Calculated properties

r²SCAN predicts that Rb2Sr2(CO3)3 (space group I2_13) has a largest longitudinal piezoelectric stress constant of 0.04 C m⁻², an unsigned hydrostatic piezo coefficient d_h of 0.0 pC/N, a maximum piezoelectric coupling k² for the thickness mode of 0.0 %, a highest electromechanical coupling k² in the thickness-shear mode of 0.1 %, a maximum effective transverse piezoelectric coefficient e_31,f of 0.06 C m⁻² and a maximum thin-film energy harvesting figure of merit of 0.05 GPa.
r2SCAN+SOC predicts that electrons in Rb2C6O4Br2·2H2O (space group P21/c) (remark: The undoped crystal's own electrons and holes change the coefficient by 10 μV/K or more up to 10¹⁸ per cm³ at 900 K, and the second set's often at heavier doping and lower temperature too. Those values hang on the gap, and on giving electrons and holes the same relaxation time. r2SCAN usually makes a gap too narrow. HSE06 gives these bands a gap of 2.29 eV; The electrons are so heavy that they may hop rather than move in bands, which the calculation assumes) has a Seebeck coefficient (1e+18 cm⁻³ doping, 900 K) of -722 μV K⁻¹, a Seebeck coefficient (1e+19 cm⁻³ doping, 900 K) of -574 μV K⁻¹, a Seebeck coefficient (1e+20 cm⁻³ doping, 900 K) of -375 μV K⁻¹ and a Seebeck coefficient (1e+21 cm⁻³ doping, 900 K) of -166 μV K⁻¹.
r²SCAN gives Ba2Cu7(AsO4)6 (space group P-1) (temperature: 300 K) a cubic anharmonicity of the forces at classical thermal amplitudes as a percentage of the harmonic term of 16, a percent 4-phonon contribution to τ⁻¹ of heat-carrying phonons of 16 and a percentage contribution of tunneling to thermal conductivity of 24.
r2SCAN+SOC gives valence-band holes in Ag2HgGeTe3S (space group Cm) (remark: The undoped crystal's own electrons and holes change the coefficient by 10 μV/K or more up to 10¹⁹ per cm³ at 600 K and up to 10²⁰ at 900 K, and the second set's often at heavier doping and lower temperature too. Those values, of which some even have their sign reversed, hang on the gap, and on giving electrons and holes the same relaxation time. r2SCAN usually makes a gap too narrow. HSE06 gives these bands a gap of 0.62 eV) a Seebeck coefficient (1e+18 cm⁻³ doping, 600 K) of -15 μV K⁻¹, a Seebeck coefficient (1e+19 cm⁻³ doping, 600 K) of 316 μV K⁻¹, a Seebeck coefficient (1e+20 cm⁻³ doping, 600 K) of 201 μV K⁻¹ and a Seebeck coefficient (1e+21 cm⁻³ doping, 600 K) of 92 μV K⁻¹.